Simulation summary

At the optB86b-vdW level, HgGa₄P₄Se (R3m, #160) shows a calculated electronic band gap of 0.67 eV.
According to HSE, BaLa₃Pd (Pm-3m, #221) has a calculated electronic band gap of 0.00 eV.
According to HSE06+D3(BJ), TiSnS₄ (P3m1, #156) (-2% isotropic strain within the (0001) plane) has a calculated electronic band gap of 1.01 eV.
At the HSE level, ordered Sr₀.₅Ca₀.₅RuSi₀.₅Ge₀.₅ (P4mm, #99) shows a calculated electronic band gap of 0.00 eV.